Calculated properties

## Ge, P_Ge–Sn_Ge center, at the measured lattice, charge +1, C3v symmetry, local vibrational mode: the highest of 2, 2-fold degenerate
RPBE results
harmonic wavenumber (64-site cell, one k-point): 344 cm-1